First-principles data

amorphous SiO$_2$ with 4.1 OH/nm², reaction O-H* + HfCl4 → O-HfCl3* + HCl at a full inhibitor layer of 1,2,4-triazole (bound by triazole + OH* → C2H2N3* + H2O; 3.4 per nm²), less one molecule per cell,, 1.45 nm² periodic slab, gas held at 10 Pa
functional: transition-state theory on rev-vdW-DF2//r2SCAN+rVV10
remark: not checked against measurements; one patch of a glass that a learned potential made; the slab has a lower form; with estimated vibrations
log10 of the net rate per site in s⁻¹ at 150 °C, ignoring competing reactions: 3.5
log10 of the net rate per site in s⁻¹ at 250 °C, ignoring competing reactions: 4.0
log10 of the net rate per site in s⁻¹ at 350 °C, ignoring competing reactions: 3.6

clean (0001) surface of ruthenium, reaction HfCp2Cl2 → C10H9Cl2Hf* + H* (by C-H scission; HfCp2Cl2 = dichlorobis(cyclopentadienyl)hafnium) at a full inhibitor layer of acetylacetone (enol) (bound by Hacac → C5H7O2* + ½ H2; 2.5 per nm²), less one molecule per cell,, 1.57 nm² periodic slab, gas held at 10 Pa
functional: transition-state theory on rev-vdW-DF2//r2SCAN+rVV10
remark: not checked against measurements; assumes that the H is carried off; with estimated vibrations
log10 of the net rate per site in s⁻¹ at 150 °C, ignoring competing reactions: -0.3
log10 of the net rate per site in s⁻¹ at 250 °C, ignoring competing reactions: -0.5
log10 of the net rate per site in s⁻¹ at 350 °C, ignoring competing reactions: -0.7

bare W(110), reaction Hf(NEtMe)4 → C12H31HfN4* + H* (by C-H scission; Hf(NEtMe)4 = tetrakis(ethylmethylamido)hafnium) at a full inhibitor layer of aniline (bound by aniline → C6H6N* + ½ H2; 2.0 per nm²), less one molecule per cell,, 1.48 nm² cell, gas at 10 Pa
functional: transition-state theory on r2SCAN+rVV10
remark: not checked against measurements; an unconfirmed saddle; assumes that the H is carried off; with estimated vibrations
log10 of the net rate per site in s⁻¹ at 150 °C, ignoring competing reactions: 4.1
log10 of the net rate per site in s⁻¹ at 250 °C, ignoring competing reactions: 4.1
log10 of the net rate per site in s⁻¹ at 350 °C, ignoring competing reactions: 4.0

amorphous Al2O3 with 7.2 OH per nm², reaction SiMe2Cl2 → SiMe2Cl* + Cl* (SiMe2Cl2 = dichlorodimethylsilane), 1.11 nm² cell, gas at 10 Pa
functional: transition-state theory on r2SCAN+rVV10
remark: this method missed its lab check on sticking probabilities; a lower path may exist; a product has no bond to the surface, and might desorb; one patch of a glass that a learned potential made; the product can fall back, so it assumes a further step that takes 1 s; the slab has a lower form; with estimated vibrations
log10 of the net rate per site in s⁻¹ at 150 °C, ignoring competing reactions: -5.0
log10 of the net rate per site in s⁻¹ at 250 °C, ignoring competing reactions: -4.2
log10 of the net rate per site in s⁻¹ at 350 °C, ignoring competing reactions: -3.6
log10 of the net rate per site in s⁻¹ at 450 °C, ignoring competing reactions: -4.0

a-Si$_3$N$_4$ slab terminated by NH$_2$ (4.3 nm⁻²) and NH (4.3 nm⁻²), reaction Ru(C6H6)(chd) → Ru(C6H6)* + chd (Ru(C6H6)(chd) = (benzene)(1,3-cyclohexadiene)ruthenium) at a full inhibitor layer of acetic acid (bound by AcOH + NH2* → C2H3O2* + NH3; 4.3 per nm²), less one molecule per cell,, 1.16 nm² periodic slab, gas held at 10 Pa
functional: transition-state theory on optB88-vdW//r2SCAN+rVV10
remark: not checked against measurements; from a constrained structure, not a true saddle; its edge-sharing tetrahedra may be unusually reactive; one patch of a glass that a learned potential made; the constraint may raise the top; the slab has a lower form; with estimated vibrations
log10 of the net rate per site in s⁻¹ at 150 °C, ignoring competing reactions: -28.6
log10 of the net rate per site in s⁻¹ at 250 °C, ignoring competing reactions: -23.3
log10 of the net rate per site in s⁻¹ at 350 °C, ignoring competing reactions: -19.7